Computed values

| Formula | Space group | Case | Functional | Result |
|---|---|---|---|---|
| InGaNSb | R3m | neutral N vacancy, 28-atom cell | GGA-PBEsol | density of states within about 0.4 eV of the Fermi energy 0.214 states/eV per atom |
| TiCoGe | P31m | - | r2SCAN meta-GGA | density of states within about 0.4 eV of the Fermi energy 0.655 states/eV per atom; spin polarization P close to the Fermi level -0.46 %; largest local spin magnetic moment μ_spin 0.823 μ_B |